Calculated properties

| crystal | symmetry | functional | remark | heat of formation [eV/atom] |
|---|---|---|---|---|
| PdPtGe2S6 | No. 8 | r2SCAN+rVV10 | - | -0.50 |
| Ga5AgSeS7 | R3m | r²SCAN | - | -0.63 |
| Hf2Mn3Ru | No. 166 | GGA-PBEsol | - | -0.33 |
| Pt2RuNiSi4 | No. 6 | LDA | doubtful: it includes the strain energy of another functional's geometry | -0.68 |
| C24H12Cl6 | No. 2 | rVV10 | - | -0.04 |
| NiPdAu2In | No. 156 | HSE06 | - | -0.09 |
| NbVS2Se2 | P-3m1 | rMS-RPBEl | doubtful: it includes the strain energy of another functional's geometry | -0.76 |
| MgCd6S3Se4 | No. 160 | GGA-PBEsol | - | -0.61 |